| compound | symmetry | system | method | result |
|---|---|---|---|---|
| TaMoS4 | P-3m1 | - | rVV10 | DOS within ~0.4 eV of E$_F$ 0.319 states/eV per atom |
| NbGeSb | P4/nmm | +1.5% strain applied along the [110] axis | SevenNet-0 (machine-learned potential) | E$_{strained}$ − E$_{unstrained}$ 2.488 meV atom⁻¹; uniaxial tensile stress (negative in compression) 2.709 GPa |